Q: What does r²SCAN give for the (20-1) surface of V2(CN2)N2 (space group C2/m)?
A: The surface energy σ is 0.29 J m⁻².

Task: estimate the GGA-PBEsol result for the (10-10) face of FeMn3Sc2 (space group P6_3/mmc, #194).
Answer: surface energy σ 2.32 J m⁻²

Task: estimate the r²SCAN result for the (110) face of GeO6Tc2 (space group Pbcn, #60).
Answer: surface energy σ 1.62 J m⁻²

Task: estimate the r²SCAN result for the (10-14) face of calcite-type AlBO3.
Answer: surface energy σ 1.06 J m⁻²

Task: estimate the r²SCAN result for the (101) face of AlMnTa (space group Cmcm, #63).
Answer: surface energy σ 2.35 J m⁻²

Task: estimate the r²SCAN result for the (110) face of Cs3SiTe3 (space group C2/m, #12).
Answer: surface energy σ 0.19 J m⁻²

Task: estimate the r2SCAN+rVV10 result for the (11-21) face of Ba5Sb3 (space group P6_3/mcm, #193).
Answer: surface energy σ 0.62 J m⁻²

Q: What does r2SCAN+U give for the (0001) face of MnO (space group P-6m2, #187)?
A: The surface energy σ is 0.05 J m⁻².